Calculated properties

- In₃SrLiP₄ (P4̄3m): HSE06@PBE calculated band gap E_g 1.06 eV